Calculated properties

1. CH₃C(CH)O(ads) → CH₃C(C)O(ads) + H(ads) on the Mo(321) surface: RPBE//rev-vdW-DF2 (remark: not checked against measurements) reaction energy E_rxn, non-interacting separate adsorbates -0.68 eV
2. clean Ru(0001) surface, reaction Ru(tmm)(CO)3 → Ru(tmm)(CO)2* + CO* (Ru(tmm)(CO)3 = tricarbonyl(trimethylenemethane)ruthenium) at a full inhibitor layer of ethanol (bound by EtOH → C2H5O* + ½ H2; 5.7 per nm²), lateral cell area: 1.57 nm²: r2SCAN+rVV10 (remark: not checked against measurements; the inhibitors move aside, over an unknown barrier) reaction energy from the separated reactants to the adsorbed products -1.72 eV
3. glassy HfO₂, reaction Hf-O + H2 → Hf-H + H-O of one molecule with one Hf-O bond, single reaction site picked for a low TS: breaking bond 1.92 Å, first shell of attacked Hf 7 O, first shell of leaving O 2 Hf, angle at leaving atom 113°: rev-vdW-DF2 on r2SCAN+rVV10 geometries (remark: the same calculation in r2SCAN+rVV10 missed its lab check on reaction energies; a learned potential made the glass; other bonds change too; the search is unsure in glasses with a metal; the attacked bond doesn't fully break) ΔrE relative to the infinitely separated molecule and glass, negative if exoergic 0.42 eV
4. surface reaction cyclo[CH₂CH₂CH₂CH₂CH₂CH](ads) → cyclo[CH₂CH₂CH₂CH₂CHCH](ads) + H(ads) on Rh(111): rev-vdW-DF2 (remark: not checked against measurements) reaction energy E_rxn, non-interacting separate adsorbates -0.34 eV
5. methylated a-SiO₂ slab modeling SiOCH, bearing 2.8 Si-CH₃ groups and 1.4 OH groups per nm², reaction O-[C10H23Si]* + Ru(EtCp)2 → O-Ru(EtCp)* + [C10H23Si]EtCp (Ru(EtCp)2 = bis(ethylcyclopentadienyl)ruthenium) at a full inhibitor layer of (dimethylamino)dimethyl(octyl)silane (bound by SiMe2(nOct)(NMe2) + H* → SiC10H23* + C2H7N; 0.7 per nm²), lateral cell area: 1.45 nm²: optB88-vdW//r2SCAN+rVV10 (remark: not checked against measurements; one patch of a glass that a learned potential made; the slab may have a lower form) reaction energy from the separated reactants to the adsorbed products 2.41 eV, ΔEr for non-interacting reactants going to non-interacting products 3.73 eV
6. amorphous Si₂N₂O substrate exposing 1.7 NH₂, 3.4 OH and 3.4 NH sites per square nanometer, reaction N-H* + Si3H8 → N-SiH2(SiH3)* + SiH4, lateral cell area: 1.18 nm²: r2SCAN+rVV10 (remark: not checked against measurements; its edge-sharing tetrahedra may be unusually reactive; one patch of a glass that a learned potential made; the slab has a lower form) reaction energy from the separated reactants to the adsorbed products -0.72 eV, ΔEr for non-interacting reactants going to non-interacting products -0.46 eV, E_des of the gaseous product 0.27 eV
7. elementary step CH₃NC(CH₃)NCH* + O* → CH₃NC(CH₃)NC* + OH* on Ir(111): optB88-vdW//rev-vdW-DF2 (remark: not checked against measurements) reaction energy E_rxn, non-interacting separate adsorbates 0.14 eV
8. reaction CuO(hfac)* → Cu(hfac)* + O* on Cu(111), hfac: hexafluoroacetylacetonate: r2SCAN+rVV10//rev-vdW-DF2 (remark: this method puts whole depositions too far uphill) reaction energy E_rxn, non-interacting separate adsorbates 0.18 eV